Calculated properties

We ran DFT-HSE06 on interstitial Ca (Caᵢ) in CaMg₂Bi₂ (P3̄m1, no. 164) (remark: further charges may be stable) and found that its (+/2+) thermodynamic transition level above the valence band edge is 1.10 eV, its (+/2+) thermodynamic transition level below the conduction band edge is 0.02 eV, its (0/+) thermodynamic transition level above the valence band edge is 1.12 eV and its (0/+) thermodynamic transition level below the conduction band edge is 0.00 eV.

When O-site N next to O-site N (NO–NO) in α-quartz germanium(IV) oxide is calculated with DFT-HSE06, the (0/+) thermodynamic transition level above the valence band edge is 3.13 eV, the (0/+) thermodynamic transition level below the conduction band edge is 2.33 eV, the (2-/0) thermodynamic transition level above the valence band edge is 4.37 eV and the (2-/0) thermodynamic transition level below the conduction band edge is 1.10 eV.

We ran r²SCAN+rVV10 with HSE06 band edges on antisite Tl on the Se sublattice (TlSe) in Tl₂HfSe₃ (P2₁/m, no. 11) (Wyckoff position 2e at (0.45, 0.25, 0.29)) (remark: further charges may be stable) and found that its (2+/3+) thermodynamic transition level above the valence band edge is 0.16 eV, its (2+/3+) thermodynamic transition level below the conduction band edge is 0.86 eV, its (+/2+) thermodynamic transition level above the valence band edge is 0.45 eV, its (+/2+) thermodynamic transition level below the conduction band edge is 0.58 eV, its (-/+) thermodynamic transition level above the valence band edge is 0.68 eV and its (-/+) thermodynamic transition level below the conduction band edge is 0.35 eV.

We ran r²SCAN with HSE06 band edges on Rb-site Pr (PrRb) in rubidium molybdenyl iodate (Pna2₁, no. 33) (remark: further charges may be stable; 4f levels left out) and found that its (+/2+) thermodynamic transition level above the valence band edge is 2.85 eV and its (+/2+) thermodynamic transition level below the conduction band edge is 0.90 eV.